Relaxed structures from a DFT study of Nb on Zr's site next to Si on Zr's site in ZrO2 (P21/c)

They can include metastable forms, forms that only their symmetry keeps from distorting, and reference structures, such as a clean host or a free molecule. Many lattices were held, and may come from another functional. Learned potentials proposed many of the starting structures, and made any amorphous part.

A supercell with the defect (1 Nb, 48 O, 1 Si and 22 Zr atoms, net moment 1 μB), relaxed in HSE06:
72
Lattice="-6.0151 5.2249 5.2704 -6.0151 -5.2249 5.2704 3.43 0 10.5114" pbc="T T T"
O -0.905 1.081 2.259
O -3.511 0.906 3.421
Zr -1.752 -0.183 3.745
Zr -4.607 -2.879 4.143
Zr -4.72 2.384 4.168
O -2.979 -1.689 4.502
O -1.32 1.176 5.253
O -0.593 -1.287 5.365
O -5.846 3.95 5.389
O -5.839 -1.321 5.536
O -3.882 -3.539 6.012
O -3.99 1.74 6.089
Zr -2.191 -2.381 6.34
Zr -2.223 2.841 6.38
Zr -5.176 -4.975 6.738
Zr -0.013 0.282 6.687
Zr -5.055 0.224 6.791
O -3.363 -0.888 7.111
O -6.64 1.212 7.787
O -1.518 1.361 7.812
O -1.022 -1.3 8.004
O -6.238 3.812 8.017
O -6.024 -1.832 8.437
O 0.893 1.054 8.484
O -4.451 -4.12 8.618
O -9.428 0.837 8.686
O -4.314 0.868 8.707
Zr 2.482 -0.212 8.93
Zr -2.566 -0.167 8.974
Zr -7.72 -0.344 9.096
Si -4.982 -2.754 9.374
Zr -5.543 2.372 9.42
O -3.711 -1.762 9.668
O -3.83 3.538 9.741
O -9.051 -1.708 9.799
O -7.088 1.306 10.396
O -1.923 1.279 10.407
O -1.527 -1.284 10.684
O -6.808 -1.153 10.821
O -4.919 -3.349 10.978
O 0.451 1.596 11.226
O -4.755 1.708 11.318
Zr -3.069 2.846 11.631
Zr -3.04 -2.397 11.656
Zr -5.979 0.246 12.078
Zr -0.808 0.209 12.08
O -4.254 4.397 12.294
O -4.288 -0.951 12.381
O 0.787 -1.047 12.405
O -9.483 -0.869 12.444
O -2.305 -3.898 12.96
O -2.403 1.338 13.022
O -7.544 1.37 13.044
O -1.967 -1.357 13.333
O -1.948 3.879 13.283
O -7.123 -1.32 13.365
O -5.206 0.903 13.96
Zr -8.669 -0.219 14.265
Zr -3.518 -0.246 14.301
Zr -6.386 -2.823 14.697
Zr -6.417 2.387 14.684
O -4.737 3.554 15
O -4.687 -1.716 15.079
O -2.778 -3.956 15.553
O -2.828 1.244 15.646
O -7.988 1.262 15.656
O -7.483 -1.285 15.954
O -5.609 1.634 16.542
Nb -3.889 -2.531 16.891
Zr -3.937 2.818 16.908
Zr -6.75 0.169 17.33
O -4.941 -1.034 17.717

A supercell with the defect (1 Nb, 48 O, 1 Si and 22 Zr atoms, net moment 1 μB), relaxed in PBEsol:
72
Lattice="-6.0151 5.2249 5.2704 -6.0151 -5.2249 5.2704 3.43 0 10.5114" pbc="T T T"
O -0.934 1.096 2.27
O -3.517 0.89 3.439
Zr -1.742 -0.19 3.75
Zr -4.608 -2.884 4.141
Zr -4.723 2.377 4.166
O -2.965 -1.702 4.486
O -1.306 1.189 5.246
O -0.583 -1.287 5.363
O -5.838 3.956 5.379
O -5.814 -1.329 5.524
O -3.884 -3.522 6.021
O -3.986 1.748 6.099
Zr -2.188 -2.379 6.343
Zr -2.212 2.851 6.382
Zr -5.189 -4.957 6.742
Zr -0.016 0.277 6.697
Zr -5.058 0.228 6.794
O -3.359 -0.88 7.108
O -6.651 1.223 7.793
O -1.527 1.363 7.815
O -1.016 -1.306 8
O -6.226 3.818 8.01
O -6.043 -1.824 8.398
O 0.882 1.03 8.512
O -4.466 -4.128 8.63
O -9.43 0.823 8.693
O -4.322 0.858 8.72
Zr 2.495 -0.22 8.938
Zr -2.561 -0.173 8.983
Zr -7.711 -0.346 9.092
Si -5.015 -2.755 9.392
Zr -5.553 2.368 9.417
O -3.729 -1.754 9.674
O -3.827 3.524 9.729
O -9.041 -1.716 9.789
O -7.097 1.295 10.404
O -1.924 1.28 10.415
O -1.521 -1.283 10.673
O -6.766 -1.175 10.798
O -4.914 -3.352 11.011
O 0.448 1.63 11.255
O -4.76 1.718 11.332
Zr -3.063 2.849 11.632
Zr -3.031 -2.394 11.66
Zr -5.979 0.247 12.08
Zr -0.807 0.217 12.08
O -4.248 4.402 12.287
O 0.799 -1.032 12.387
O -9.476 -0.853 12.429
O -4.283 -0.945 12.382
O -2.312 -3.902 12.971
O -2.416 1.337 13.03
O -7.552 1.367 13.05
O -1.947 -1.359 13.321
O -1.933 3.876 13.273
O -7.114 -1.32 13.352
O -5.213 0.881 13.979
Zr -3.503 -0.255 14.303
Zr -8.671 -0.22 14.263
Zr -6.389 -2.824 14.697
Zr -6.422 2.378 14.682
O -4.729 3.536 14.987
O -4.661 -1.745 15.075
O -2.803 -3.944 15.563
O -2.831 1.239 15.657
O -7.998 1.261 15.666
O -7.476 -1.279 15.937
O -5.613 1.645 16.553
Nb -3.87 -2.527 16.902
Zr -3.928 2.821 16.906
Zr -6.757 0.173 17.322
O -4.934 -1.031 17.695

A supercell with the defect (1 Nb, 48 O, 1 Si and 22 Zr atoms, net moment 1 μB), relaxed in RPBE:
72
Lattice="-6.0151 5.2249 5.2704 -6.0151 -5.2249 5.2704 3.43 0 10.5114" pbc="T T T"
O -0.94 1.1 2.28
O -3.529 0.878 3.461
Zr -1.74 -0.187 3.755
Zr -4.608 -2.878 4.144
Zr -4.723 2.382 4.175
O -2.954 -1.713 4.475
O -1.304 1.201 5.235
O -0.568 -1.282 5.361
O -5.825 3.958 5.38
O -5.801 -1.327 5.518
O -3.892 -3.508 6.047
O -3.999 1.763 6.133
Zr -2.182 -2.381 6.349
Zr -2.208 2.852 6.382
Zr -5.187 -4.958 6.745
Zr -0.011 0.282 6.692
Zr -5.062 0.217 6.8
O -3.342 -0.859 7.087
O -6.664 1.224 7.797
O -1.54 1.366 7.817
O -0.997 -1.304 7.999
O -6.21 3.819 8.009
O -6.025 -1.823 8.381
O 0.883 1.034 8.514
O -4.492 -4.153 8.661
O -9.435 0.818 8.714
O -4.346 0.821 8.757
Zr 2.497 -0.215 8.934
Zr -2.562 -0.175 8.987
Zr -7.706 -0.343 9.09
Si -5.022 -2.756 9.394
Zr -5.55 2.368 9.417
O -3.715 -1.78 9.649
O -3.811 3.499 9.703
O -9.033 -1.723 9.778
O -7.109 1.292 10.409
O -1.943 1.277 10.421
O -1.51 -1.285 10.672
O -6.737 -1.189 10.783
O -4.925 -3.333 11.023
O 0.437 1.628 11.262
O -4.777 1.742 11.359
Zr -3.062 2.845 11.636
Zr -3.035 -2.401 11.66
Zr -5.981 0.24 12.077
Zr -0.812 0.211 12.085
O -4.229 4.43 12.255
O 0.8 -1.032 12.378
O -4.271 -0.93 12.36
O -9.463 -0.838 12.412
O -2.32 -3.901 12.976
O -2.429 1.338 13.037
O -7.568 1.368 13.056
O -1.94 -1.358 13.322
O -7.101 -1.316 13.346
O -1.921 3.874 13.274
O -5.222 0.872 13.993
Zr -8.673 -0.216 14.268
Zr -3.504 -0.248 14.304
Zr -6.392 -2.822 14.698
Zr -6.42 2.383 14.683
O -4.72 3.532 14.968
O -4.661 -1.744 15.06
O -2.808 -3.947 15.564
O -2.843 1.24 15.665
O -8.008 1.257 15.672
O -7.463 -1.28 15.936
O -5.616 1.651 16.568
Nb -3.87 -2.527 16.904
Zr -3.923 2.818 16.91
Zr -6.752 0.17 17.326
O -4.932 -1.016 17.687

A supercell with the defect (1 Nb, 48 O, 1 Si and 22 Zr atoms, net moment 1 μB), relaxed in r2SCAN:
72
Lattice="-6.0151 5.2249 5.2704 -6.0151 -5.2249 5.2704 3.43 0 10.5114" pbc="T T T"
O -0.922 1.089 2.275
O -3.52 0.892 3.439
Zr -1.747 -0.186 3.751
Zr -4.609 -2.874 4.142
Zr -4.722 2.385 4.17
O -2.97 -1.698 4.492
O -1.323 1.184 5.251
O -0.582 -1.285 5.36
O -5.837 3.952 5.38
O -5.82 -1.326 5.523
O -3.885 -3.527 6.027
O -3.994 1.75 6.111
Zr -2.186 -2.383 6.346
Zr -2.216 2.844 6.383
Zr -5.181 -4.97 6.741
Zr -0.012 0.284 6.688
Zr -5.058 0.218 6.797
O -3.353 -0.876 7.103
O -6.652 1.218 7.795
O -1.527 1.364 7.82
O -1.009 -1.299 8
O -6.224 3.816 8.009
O -6.018 -1.829 8.412
O 0.896 1.057 8.489
O -4.464 -4.13 8.631
O -9.432 0.828 8.699
O -4.329 0.845 8.733
Zr 2.49 -0.21 8.933
Zr -2.561 -0.169 8.985
Zr -7.713 -0.339 9.096
Si -4.99 -2.753 9.373
Zr -5.547 2.373 9.417
O -3.707 -1.774 9.654
O -3.825 3.523 9.725
O -9.045 -1.714 9.788
O -7.1 1.302 10.405
O -1.931 1.28 10.42
O -1.521 -1.287 10.678
O -6.779 -1.168 10.803
O -4.928 -3.34 10.984
O 0.452 1.604 11.238
O -4.765 1.722 11.336
Zr -3.066 2.841 11.634
Zr -3.041 -2.404 11.659
Zr -5.982 0.243 12.078
Zr -0.809 0.206 12.082
O -4.244 4.411 12.277
O 0.792 -1.044 12.396
O -9.475 -0.856 12.429
O -4.284 -0.943 12.37
O -2.311 -3.901 12.971
O -2.417 1.336 13.034
O -7.557 1.37 13.054
O -1.956 -1.357 13.323
O -1.935 3.877 13.274
O -7.113 -1.315 13.354
O -5.214 0.89 13.975
Zr -8.671 -0.214 14.267
Zr -3.51 -0.245 14.304
Zr -6.388 -2.817 14.697
Zr -6.422 2.388 14.683
O -4.734 3.551 14.988
O -4.677 -1.725 15.074
O -2.793 -3.95 15.562
O -2.837 1.243 15.659
O -7.998 1.26 15.669
O -7.475 -1.284 15.942
O -5.611 1.639 16.552
Nb -3.878 -2.532 16.901
Zr -3.929 2.813 16.909
Zr -6.75 0.165 17.327
O -4.932 -1.023 17.701
